Task: estimate the rev-vdW-DF2 result for a 6-atom indium cluster on the bare (0001) face of β-Si₃N₄ (unreacted with the surface) (remark: the same calculation in r2SCAN+rVV10 missed its lab check; the surface is metastable, as it has a lower form).
Answer: energy of the heaped or upright form less the flat-lying form 1.20 eV

Q: What does PBEsol give for a 6-atom Nb cluster on θ-TaN(0001) with a full layer of NH in the sites of the next N (unreacted with the surface) (remark: the same calculation in r2SCAN+rVV10 missed its lab check; a larger cell may hold a lower, longer shape; rests on an intact structure that is metastable against reacting with the surface; an idealized termination)?
A: The energy of the heaped or upright form less the flat-lying form is -8.25 eV.

Q: What does HSE06+D3(BJ)//r²SCAN+rVV10 give for a 6-atom Mn cluster on bare MgO(100) (unreacted with the surface) (remark: the same calculation in r2SCAN+rVV10 missed its lab check)?
A: The energy of the heaped or upright form less the flat-lying form is 0.28 eV.

Q: What does rev-vdW-DF2 give for the Au_6 cluster on α-cristobalite SiO₂(101) (2.4 OSiMe3/nm², 2.4 OH/nm²) (unreacted with the surface) (remark: the same calculation in r2SCAN+rVV10 missed its lab check; may include a change of the surface itself; an atom lies within the surface; the flat form may be barely stable, or a saddle; the flat form isn't level)?
A: The energy of the heaped or upright form less the flat-lying form is -0.60 eV.

Task: estimate the RPBE result for a cluster of 5 Au atoms on the bare RuAl(110) surface (unreacted with the surface) (remark: the same calculation in r2SCAN+rVV10 missed its lab check).
Answer: energy of the heaped or upright form less the flat-lying form 0.16 eV

Q: What does RPBE give for the Zn_3 cluster on Ru(0001) with a 1/4 ML (2×2) O overlayer in hcp hollow sites (unreacted with the surface) (remark: the same calculation in r2SCAN+rVV10 missed its lab check)?
A: The energy of the heaped or upright form less the flat-lying form is 0.96 eV.

Q: What does PBEsol give for a 6-atom W cluster on graphene (unreacted with the surface) (remark: the same calculation in r2SCAN+rVV10 missed its lab check)?
A: The energy of the heaped or upright form less the flat-lying form is -3.52 eV.

Q: What does RPBE give for Re4/Cu(100) (unreacted with the surface) (remark: the same calculation in r2SCAN+rVV10 missed its lab check; the heaped form may be barely stable, or a saddle)?
A: The energy of the heaped or upright form less the flat-lying form is 1.66 eV.

Task: estimate the PBEsol result for an adsorbed Bi2 cluster on the basal plane of monolayer 1T-SnS₂ (unreacted with the surface) (remark: the same calculation in r2SCAN+rVV10 missed its lab check).
Answer: energy of the heaped or upright form less the flat-lying form 0.49 eV

Task: estimate the PBEsol result for a cluster of 6 Mn atoms on the bare ZrN(100) surface (unreacted with the surface) (remark: the same calculation in r2SCAN+rVV10 missed its lab check).
Answer: energy of the heaped or upright form less the flat-lying form -1.21 eV

Task: estimate the r²SCAN+rVV10 result for a 5-atom Nb cluster on bare rutile TiO2(110) (unreacted with the surface) (remark: this method missed its lab check; rests on an intact structure that is metastable against reacting with the surface; depends on the slab's thickness).
Answer: energy of the heaped or upright form less the flat-lying form -1.08 eV

Q: What does r²SCAN+rVV10 give for Au 3-atom cluster supported on TiN(111) with a complete F layer occupying the next layer of N sites (unreacted with the surface) (remark: this method missed its lab check; rests on an intact structure that is metastable against reacting with the surface; an idealized termination)?
A: The energy of the heaped or upright form less the flat-lying form is 0.28 eV.